formula, symmetry, case, method, result
CoGe (cobalt monogermanide), -, "thin film exposing the (100) face, about 11 Å thick, with Pt for the outermost Co", DFT (PBEsol), vacuum work function 5.2 eV
NbRu3Al2, P-3m1, -, PET-MAD-S 1.6 (machine-learned potential), shear modulus (VRH average) 120.6 GPa; Hill-averaged Young's modulus 303.9 GPa; second-order elastic constant C11 367.8 GPa; second-order elastic constant C12 125.6 GPa; second-order elastic constant C13 141.9 GPa; second-order elastic constant C33 343.5 GPa
Fe2PtNi9, P4/mmm, -, PET-OMat-S (machine-learned potential), shear modulus (VRH average) 90.99 GPa; Hill-averaged Young's modulus 234.8 GPa; second-order elastic constant C11 260.0 GPa; second-order elastic constant C12 149.5 GPa; second-order elastic constant C13 149.0 GPa; second-order elastic constant C33 262.0 GPa
PdNiBi2, P-3m1, "(11-20) facet, 4.2 Å film", DFT (PBE), density of electronic states g(E) within roughly 0.2 eV on either side of the Fermi level 0.533 states/eV per atom